Calculations on CuCd2GaTe4 (No. 121) with r²SCAN+rVV10 yield a largest eigenvalue of κ_lat (r2SCAN, phonon BTE, T = 300 K) of 4.57 W/mK.
Calculations on CdGeAsP (No. 24) with r²SCAN yield a largest eigenvalue of κ_lat (r2SCAN, phonon BTE, T = 300 K) of 8.60 W/mK.
Calculations on CaCd3Se4 (I-42m) with r²SCAN+rVV10 yield a largest eigenvalue of κ_lat (r2SCAN, phonon BTE, T = 300 K) of 1.97 W/mK.
With r²SCAN+rVV10, we obtain for ZnBe2Te3 (No. 44) (temperature: 300) a largest eigenvalue of κ_lat (r2SCAN, phonon BTE, T = 300 K) of 24.84 W/mK, a directionally averaged lattice thermal conductivity κ_l at room temperature for a monoisotopic composition (Peierls–Boltzmann equation, r2SCAN) of 23.42 W/mK, a 4ph scattering rate Γ_4ph normalised by the total rate for heat-carrying modes at room temperature (BTE with r2SCAN force constants) of 7.8 %, a phonon MFP at 50% of cumulative κ_L at room temperature from the Boltzmann transport equation with r2SCAN of 153.3 nm, a lattice thermal conductivity κ_a at room temperature from r2SCAN BTE calculations of 24.84 W/mK and a lattice contribution to the thermal conductivity along b at room temperature (Boltzmann transport, r2SCAN meta-GGA) of 18.83 W/mK.
With r²SCAN, we obtain for Os2Ge3 (No. 60) a largest eigenvalue of κ_lat (r2SCAN, phonon BTE, T = 300 K) of 4.66 W/mK.
With r²SCAN, we obtain for orthorhombic ZnSiN2 a largest eigenvalue of κ_lat (r2SCAN, phonon BTE, T = 300 K) of 59.99 W/mK.
With r²SCAN+rVV10, we obtain for CuGeAsTe (No. 29) (temperature: 300) (remark: without scattering by electrons) a largest eigenvalue of κ_lat (r2SCAN, phonon BTE, T = 300 K) of 7.43 W/mK, a directionally averaged lattice thermal conductivity κ_l at room temperature for a monoisotopic composition (Peierls–Boltzmann equation, r2SCAN) of 7.39 W/mK, a lattice thermal conductivity κ_a at room temperature from r2SCAN BTE calculations of 6.94 W/mK, a lattice contribution to the thermal conductivity along b at room temperature (Boltzmann transport, r2SCAN meta-GGA) of 7.43 W/mK and a lattice thermal conductivity along [001] at room temperature obtained by solving the BTE with r2SCAN force constants of 7.40 W/mK.
With r²SCAN, we obtain for Zr3SnO8 (No. 215) a largest eigenvalue of κ_lat (r2SCAN, phonon BTE, T = 300 K) of 4.17 W/mK.